[r2SCAN-D4//ωB97X-D3(BJ)] gaseous SiClBrI, name: bromochloroiodosilyl radical: ionization energy (adiabatic) = 7.63 eV
[transition-state theory on rev-vdW-DF2//r2SCAN+rVV10 (no better than guessing on published processes)] bare Mo(110) versus 4H-SiC(0001), with one H on each top Si atom, initial uptake of MoO2Cl2 after the inhibitor (dimethylamino)trimethylsilane (100 Pa; a full layer wherever it stays), at 10 Pa precursor (remark: this method missed its lab check on sticking probabilities; first steps on ideal surfaces, not a film's selectivity; the limits are for a further step that takes 1 s or no time; this approach missed its lab check on selectivity; uptake on Mo(110) may be too high): lower limit of log10 of the uptake rate on Mo(110) over that on H-terminated SiC (400 °C) = 11.6, lower limit of log10 of the uptake rate on Mo(110) over that on H-terminated SiC (550 °C) = 10.3, upper limit of log10 of the uptake rate on Mo(110) over that on H-terminated SiC (400 °C) = 13.5, upper limit of log10 of the uptake rate on Mo(110) over that on H-terminated SiC (550 °C) = 14.1
[harmonic transition-state theory on r2SCAN+rVV10//rev-vdW-DF2] CH3O(ads) → CH3(ads) + O(ads) on the W(110) surface (remark: the same calculation in rev-vdW-DF2 missed its lab check on barriers): log10 of the rate constant of the forward reaction in s⁻¹ at 200 °C = 1.5, log10 of the rate constant of the forward reaction in s⁻¹ at 300 °C = 3.6, log10 of the rate constant of the forward reaction in s⁻¹ at 400 °C = 5.2, log10(k_rev/s⁻¹) at 300 °C, per site at unit coverages = -13.5
[r2SCAN on rescaled PBEsol geometries] cubic Co (space group Fm-3m), freestanding [111]-oriented nanowire, 0.56 nm in diameter,, temperature 300 K, axial current flow, 14 atoms in the 1D unit cell (remark: not checked against measurements; a lower magnetic state may have been missed): Sharvin conductance at a Fermi-level offset of -0.2 eV = 2.45 G₀, Sharvin conductance at a Fermi-level offset of -0.1 eV = 2.67 G₀, Sharvin conductance at a Fermi-level offset of +0.1 eV = 2.42 G₀, Sharvin conductance at a Fermi-level offset of +0.2 eV = 3.22 G₀
[scalar-relativistic r2SCAN] isolated system of one neutral magnesium atom and one neutral palladium atom, lowest-energy state found, μ > 0 for Pd(δ+) polarity: μ(R = 0.2 Å) = -1.88 D, μ(R = 0.25 Å) = -2.72 D, μ(R = 0.3 Å) = -3.34 D, μ(R = 0.35 Å) = -4.00 D, μ(R = 0.4 Å) = -0.34 D, μ(R = 0.45 Å) = 0.77 D
[HSE06] polar orthorhombic (Pca21) Hf0.5Zr0.5O2 with Al on 3.12% of the cation sites and Ta on 3.12% of the cation sites, stress-free, one quasi-random Hf15Zr15AlTaO64 cell (remark: not checked against measurements): calculated band gap (counting any defect levels) = 5.32 eV
[optB88-vdW//rev-vdW-DF2] Al(CH3)ClI on Al/Sc-terminated Al3Sc(111) (remark: the same calculation in rev-vdW-DF2 missed its lab check; some starts fell apart, so it may be short-lived): binding energy to the surface (negative if bound) = -2.10 eV, formation energy (reference states: Al(s), CH4(g), HCl(g), HI(g), H2(g)) = -3.75 eV
[HSE06 on r2SCAN+rVV10 geometries] magnesium-doped Hf0.5Zr0.5O2 in the polar Pca2_1 phase, Mg on 6.25% of cation sites with compensating V_O on 3.12% of O sites, film orientation (001), -2% biaxial strain, Hf15Zr15Mg2O62 simulation cell, one quasi-random structure (remark: not checked against measurements): calculated band gap (counting any defect levels) = 5.45 eV
[transition-state theory on HSE06-D3(BJ)//r2SCAN+rVV10] H-passivated Si(001)-(2×1) with rebonded SB step edges, reaction BCl3(g) + H* → BCl2* + HCl(g) (exchange with a surface group; the two bonds swap partners) at a surface Si atom that is rebonded to a step, periodic surface cell, 4.73 nm² (remark: not checked against measurements): log10(rate/s⁻¹) per free site from the gas at 1 Torr, 400 °C = -5.6, log10(rate/s⁻¹) per free site from the gas at 1 Torr, 600 °C = -3.7, log10(rate/s⁻¹) per free site from the gas at 1 Torr, 800 °C = -2.5, log10(rate/s⁻¹) per free site from the gas at 1 Torr, 1000 °C = -1.6, log₁₀ of the first-order rate constant for reaction from the adsorbed state, in s⁻¹, at 400 °C = 2.3, log₁₀ of the first-order rate constant for reaction from the adsorbed state, in s⁻¹, at 600 °C = 4.6
[B2GP-PLYP-D3(BJ)//ωB97X-D3(BJ)] gas-phase ion-pair formation e⁻ + Rh(C5Me5)(cod) → Rh(C5Me5)⁻ + cod⁺ + e⁻, cod: 1,5-cyclooctadiene (remark: not checked against measurements; the double hybrid and the other functionals disagree): thermochemical threshold at 0 K = 12.40 eV
[r2SCAN] cubic MgO (space group Fm-3m), N–H defect pair (N_O–H_i), charge 0, C3v symmetry, local vibrational mode: the highest of 2, mainly a stretch of N-H: ν_harm = 3464 cm^-1, harmonic wavenumber with deuterium substituted for the hydrogen atom of the defect = 2532 cm^-1, harmonic vibrational frequency with the defect's ¹⁴N replaced by ¹⁵N = 3456 cm^-1
[one-shot HSE06 on r2SCAN+rVV10 orbitals and geometries] unsupported 5-cation-layer Hf0.5Zr0.5O2 (101) slab cleaved from the tetragonal P42/nmc phase, indexed with a = 3.6 Å, b = 3.6 Å, c = 5.2 Å, alternating Hf/Zr layers, coverage of 1 HCl per 45 Å² surface cell on each side (remark: not checked against measurements; sensitive to the arrangement of H): ionisation energy minus that of the adsorbate-free film (taken from the bulk valence band edge, mean of both sides) = 0.50 eV
[DD-PBE0 on HSE06 geometries] ferroelectric orthorhombic HfO2, O-site F (F_O), charge 0, spin 1/2, on the O site with 3 Hf at a mean 2.10 Å, about C1 symmetry, nucleus: O with 3 Hf at 2.03 to 2.17 Å, 2.17 Å from the atom with the most spin (remark: this charge is never the stable one; the electron may be partly the host's own): isotropic ¹⁷O HFCC = -13.5 MHz, axial component of the ¹⁷O hyperfine tensor, (A∥ − A_iso)/2 = -5.41 MHz, ¹⁷O CQ = 1.95 MHz, integrated spin magnetization in the atom's Voronoi volume = 0.071 electrons
[PBEsol ΔSCF on r2SCAN+rVV10 geometries] amorphous SiO2 with 4.1 OH per nm², surface O atom (bonded to Si, and to Zr of the adsorbate; 0.4 Å below the adsorbate-free surface's top heavy atom) beside reacted Zr(NEtMe)4 (turned into C12H34N4Zr (with H2 from the slab, on O)), coverage 0.69 per nm² (remark: its lab check passed, but had no case like this; one small patch, and a learned potential made the glass; the surface is metastable, as it has a lower form; other products may be lower): O 1s binding energy (referenced to the vacuum level of the adsorbate-free surface, calibrated to one measured line) = 536.88 eV, ΔEB(O 1s) relative to the substrate line = -1.28 eV
[r2SCAN] interstitial O in amorphous Ga-Zn oxide (Ga:Zn = 1:5), at a site where it rests at charge 0 as a peroxide ion, with O bonded to Zn at 1.94 Å, Zn at 2.00 Å, and O bonded to Zn at 1.96 Å, Zn at 1.97 Å, Fermi level at the conduction band minimum, against ½O2 (remark: a learned potential made the glass; not checked against measurements, and a related check on crystals missed; one site in one model): charged-state formation energy (q = 0) = 0.62 eV, charged-state formation energy (q = -2) = -1.20 eV
[PBE0-D3(BJ)/SMD//B3LYP-D4] Ge(OH)3-OSiH3 + HF2⁻ reaction (aqueous, Ge-O cleavage, SiGe oxide cluster model), extra explicit waters: 3, etchant: 1 M, mechanism: associative (remark: this method missed its lab check): activation free energy at 25 °C (largest rise from the reactants or any earlier minimum) = 36.7 kJ mol⁻¹, log₁₀(k_TST/s⁻¹) per bond (25 °C, [etchant] = 1 M) = 6.4